monoclinic HfO$_{2}$, Sn atom occupying a Hf lattice site (Sn$_\text{Hf}$), net spin 1 μB at charge -1 and 0 μB at charge -2 by r2SCAN + one-dimensional multiphonon theory with HSE06 coupling (remark: one charge is never the lowest (negative U); such values missed their lab check badly, and real capture can be far faster) => σ$_{n}$ (direct multiphonon, 300 K, q = -1) 2.5e-16 cm²